r²SCAN+rVV10 predicts that the (110) surface plane of Cu2CdSnTeSe3 (space group #8) (outermost layer half a layer of Cd, subsurface Te and, on the other side, outermost layer half a layer of Cd, subsurface Se) has a γ_avg of 0.58 J m⁻² and a mean direction-averaged surface stress (tensile positive) of 0.1 N/m. r²SCAN+rVV10 predicts that the (0001) surface of 4H-SnS2 (space group P63mc) (ending in S over Sn) has a γ_avg of 0.14 J m⁻², a cleavage energy per unit area of 17.4 meV Å⁻² and a mean direction-averaged surface stress (tensile positive) of 0.1 N/m. DFT (r2SCAN) gives the (101) surface plane of YRh3Si2 (space group #74) (outermost layer Rh, subsurface 2 Si and, on the other side, outermost layer 2 Si, subsurface YRh2) a γ_avg of 1.91 J m⁻² and a mean direction-averaged surface stress (tensile positive) of 1.7 N/m. DFT (r2SCAN) gives the (010) surface plane of Sc5Te2 (space group #63) (outermost layer Sc, subsurface Te and 2 Sc) a γ_avg of 0.94 J m⁻² and a mean direction-averaged surface stress (tensile positive) of -1.4 N/m. DFT (r2SCAN) predicts that the (100) surface plane of Ti5N2 (space group #15) (outermost layer Ti, subsurface Ti and N and, on the other side, outermost layer Ti, subsurface N) has a γ_avg of 2.39 J m⁻² and a mean direction-averaged surface stress (tensile positive) of 1.2 N/m. DFT (r2SCAN) gives the (0001) surface plane of La2In (space group #187) (outermost layer LaIn, subsurface La and, on the other side, outermost layer La, subsurface LaIn) a γ_avg of 0.83 J m⁻² and a mean direction-averaged surface stress (tensile positive) of 1.4 N/m. DFT (r2SCAN) gives the (20-1) surface plane of Ti7P4 (space group #12) (outermost layer Ti, subsurface P and, on the other side, outermost layer P, subsurface Ti) a γ_avg of 1.95 J m⁻² and a mean direction-averaged surface stress (tensile positive) of 0.9 N/m. DFT (r2SCAN) gives the (100) surface plane of Nb5Cu4Si4 (space group #87) (outermost layer Nb, subsurface Si and, on the other side, outermost layer Si, subsurface Cu) a γ_avg of 2.69 J m⁻² and a mean direction-averaged surface stress (tensile positive) of 1.7 N/m. DFT (r2SCAN) predicts that the (0001) surface of BaIrAl9 (space group P63/mmc) (ending in BaIrAl3 over 3 Al and, on the other side, ending in 3 Al over 3 Al) has a γ_avg of 1.12 J m⁻² and a mean direction-averaged surface stress (tensile positive) of 2.6 N/m. DFT (r2SCAN) predicts that the (11-21) surface plane of NbFeB (space group #189) (outermost layer FeB, subsurface Nb and, on the other side, outermost layer 2 B, subsurface 2 Nb) has a γ_avg of 3.06 J m⁻² and a mean direction-averaged surface stress (tensile positive) of 2.1 N/m. DFT (r2SCAN) predicts that the (111) surface plane of TbNi4Au (space group #216) (outermost layer Au, subsurface Ni and, on the other side, outermost layer 3 Ni, subsurface Tb) has a γ_avg of 1.82 J m⁻² and a mean direction-averaged surface stress (tensile positive) of 0.8 N/m. DFT (r2SCAN) gives the (103) surface plane of Ba2NbO4 (space group #139) (outermost layer O, subsurface O and Ba and, on the other side, outermost layer O, subsurface Ba) a γ_avg of 1.00 J m⁻² and a mean direction-averaged surface stress (tensile positive) of -0.5 N/m. DFT (r2SCAN) gives the (001) surface plane of SrMgPdSn2 (space group #129) (outermost layer half a layer of Sr, subsurface Pd and, on the other side, outermost layer half a layer of Sr, subsurface Sn) a γ_avg of 0.98 J m⁻² and a mean direction-averaged surface stress (tensile positive) of 0.3 N/m. DFT (r2SCAN) predicts that the (01-12) surface plane of Sr14Al8Ge3 (space group #148) (outermost layer 2 Sr, subsurface Al and, on the other side, outermost layer Al, subsurface Sr) has a γ_avg of 0.58 J m⁻² and a mean direction-averaged surface stress (tensile positive) of 0.6 N/m. DFT (r2SCAN) gives the (10-10) surface of BiScO3 (space group R3c) (ending in O over BiSc and, on the other side, ending in O over O and BiSc) a γ_avg of 0.98 J m⁻² and a mean direction-averaged surface stress (tensile positive) of 1.2 N/m. r²SCAN+rVV10 gives the (110) surface plane of Ag2ZnSnTe4 (space group #82) (outermost layer AgSnTe2, subsurface AgZnTe2 and, on the other side, outermost layer AgZnTe2, subsurface AgSnTe2) a γ_avg of 0.47 J m⁻² and a mean direction-averaged surface stress (tensile positive) of 0.6 N/m.